According to rVV10, 2H-WTe2 [P63/mmc] (-1.6% uniaxial strain along [0001]) (remark: without LO-TO splitting) has a top zone-centre optical mode of 232 cm-1.

According to r2SCAN, Mo3Ru2Ni [P-6m2] (remark: without LO-TO splitting) has a top zone-centre optical mode of 248 cm-1.

At the r2SCAN level, Ag$_2$Pb$_2$Se$_3$ [C2/m] (remark: without LO-TO splitting) shows a top zone-centre optical mode of 166 cm-1.

At the HSE06 level, Sr3SnO4 [Amm2] (remark: without LO-TO splitting) shows a top zone-centre optical mode of 486 cm-1.